Simulation summary

cadmium aluminum tin oxide CdAl2SnO6 (P-3m1, No. 164) | PBE+D3 (remark: doubtful: it includes the strain energy of another functional's geometry) | formation energy: -2.04 eV per atom
NaCl-type zirconium monoarsenide | SCAN | formation energy: -1.22 eV per atom
indium manganese oxide InMnO2 (Pna21, No. 33) | PBE+U | formation energy: -1.65 eV per atom
Au-Pd-Ag compound Au2PdAg (F-43m, No. 216) | GGA-PBEsol | formation energy: -0.05 eV per atom
cesium rubidium chromium fluoride Cs2RbCrF7 (Cmmm, No. 65) | PBE+U | formation energy: -2.97 eV per atom
CsCl-type iron monosilicide | GGA-PBEsol | formation energy: -0.60 eV per atom [expt.: FeSi (P213): formation enthalpy = -78.8 kJ/mol (298.15 K)]
magnesium copper oxide MgCuO2 (P4/mmm, No. 123) | vdW-DF-cx | formation energy: -1.56 eV per atom
KLiSbNbO6 (R3, No. 146) | r²SCAN | formation energy: -2.22 eV per atom
tungsten vanadium sulfide WVS4 (R3m, No. 160) | PBE+D3(BJ) | formation energy: -0.97 eV per atom
Hf2TiCN2 (Imm2) | PET-OMAD-S (machine-learned potential) | formation energy: -1.66 eV per atom
NiPtGeSi (Pm) | r²SCAN (remark: doubtful: it includes the strain energy of another functional's geometry) | formation energy: -0.46 eV per atom
ordered HgSe0.25Te0.75 (I-42m, No. 121) | GGA-PBEsol | formation energy: -0.18 eV per atom
cadmium lanthanum scandium oxide CdLaScO4 (I4mm, No. 107) | SevenNet-l3i5 (machine-learned potential) | formation energy: -2.22 eV per atom
Tb-Ni-Al compound TbNiAl3 (Pnma, No. 62) | GGA-PBE | formation energy: -0.59 eV per atom
CsKH4SO5 (Cm) | MACE-MPA-0 (machine-learned potential) | formation energy: -1.51 eV per atom
hafnium silicate (Cmmm, No. 65) | LDA (remark: doubtful: it includes the strain energy of another functional's geometry) | formation energy: -3.36 eV per atom [expt.: HfSiO4 (hafnon (zircon structure), I41/amd): formation enthalpy = -2050.6 kJ/mol (298 K, drop solution calorimetry)]
tantalum niobium oxide TaNbO5 (P2/m, No. 10) | GGA-PBE | formation energy: -2.77 eV per atom
B4C3 (R-3m, No. 166) | GGA-PBE | formation energy: 0.23 eV per atom
Au-Ag-In compound AuAg3In4 (P3m1, No. 156) | PET-OMat-S (machine-learned potential) | formation energy: -0.01 eV per atom
lanthanum tantalum oxide La3TaO7 (Cmmm, No. 65) | SCAN (remark: doubtful: it includes the strain energy of another functional's geometry) | formation energy: -3.70 eV per atom
niobium indium carbide MAX phase (P63/mmc, No. 194) | PET-OMAD-S (machine-learned potential) | formation energy: -0.50 eV per atom
lanthanum yttrium aluminum oxide LaYAl2O6 (R32, No. 155) | LDA | formation energy: -3.77 eV per atom
rubidium rhodium gold carbide Rb4RhAuC4 (P-3m1, No. 164) | MACE-MPA-0 (machine-learned potential) | formation energy: 0.01 eV per atom
Ag-Cu-Sn compound Ag2CuSn (P3m1, No. 156) | r²SCAN | formation energy: 0.22 eV per atom
NbW2CN2 (Pm, No. 6) | r²SCAN | formation energy: -0.50 eV per atom
BaSr2Ti3O9 (Cmmm) | MACE-MPA-0 (machine-learned potential) | formation energy: -3.27 eV per atom
tantalum niobium tungsten carbide Ta4NbW3C4 (Pm, No. 6) | GGA-PBEsol | formation energy: -0.44 eV per atom
SrMg2PAs (P4mm) | TPSS (remark: doubtful: it includes the strain energy of another functional's geometry) | formation energy: -0.91 eV per atom
gold antimonide Au3Sb (Pmm2, No. 25) | PET-OMat-S (machine-learned potential) | formation energy: 0.04 eV per atom
La2SbBi (R-3m, No. 166) | r²SCAN (remark: doubtful: it includes the strain energy of another functional's geometry) | formation energy: -1.42 eV per atom
Ag-In-Sn compound Ag3In3Sn2 (Pmm2, No. 25) | GGA-PBEsol | formation energy: 0.05 eV per atom
2H-silicon carbide, wurtzite starting geometry | SevenNet-0+D3(BJ) (machine-learned potential) | formation energy: -0.32 eV per atom [expt.: SiC (3C, F-43m): formation enthalpy = -62.7 kJ/mol (298 K)]